Calculated properties

Crystal & Space group & Case & Theory & Isomer shift (IS) at the Ir site relative to Ir metal [mm/s] \\
\hline
Ir2ZnSi & P4/mmm & Mössbauer hyperfine parameters of 193Ir & r2SCAN & -0.70 \\
SrScIr4 & F-43m & Mössbauer hyperfine parameters of 193Ir & r2SCAN & 1.15 \\
IrCu2Zn6 & P-3m1 & Mössbauer hyperfine parameters of 193Ir & r2SCAN & -0.67 \\
Y3NiIr2Al3 & P-62m & Mössbauer hyperfine parameters of 193Ir & r2SCAN & 2.01 \\